Simulation summary

r²SCAN gives Ag migration by the vacancy mechanism in MoSi2 in I4/mmm (on Mo's site, paired with a vacancy of Mo) (remark: not checked against measurements; may not be converged with the cell's size) a binding energy of the solute–vacancy pair (positive values mean binding) of 0.36 eV.
RPBE on r2SCAN geometries predicts that Mn diffusion via vacancies in AlRu in Pm3̄m, #221 (substitutional on the Al site, paired with V_Al) (remark: not checked against measurements; the vacancy wasn't relaxed in its final electronic state) has a binding energy of the solute–vacancy pair (positive values mean binding) of -0.04 eV.
r²SCAN predicts that Mg migration by the vacancy mechanism in CuAl2 in I4/mcm (on Al's site, paired with a vacancy of Al) (remark: not checked against measurements) has a binding energy of the solute–vacancy pair (positive values mean binding) of 0.53 eV.
RPBE on r2SCAN geometries gives Au diffusion via vacancies in AlNi in Pm3̄m, #221 (substitutional on the Al site, paired with V_Al) (remark: not checked against measurements) a binding energy of the solute–vacancy pair (positive values mean binding) of 0.32 eV.
optB86b-vdW on r2SCAN geometries predicts that Co diffusion via vacancies in NiSi in Pnma, #62 (substitutional on the Ni site, paired with a Ni vacancy, b < a < c setting) (remark: not checked against measurements) has a binding energy of the solute–vacancy pair (positive values mean binding) of 0.05 eV.
r²SCAN gives Li diffusion via vacancies in Al₃Ti in I4/mmm, #139 (substitutional on the Al site, paired with V_Al) (remark: not checked against measurements; the host rearranges differently round the pair and the lone vacancy) a binding energy of the solute–vacancy pair (positive values mean binding) of 0.39 eV.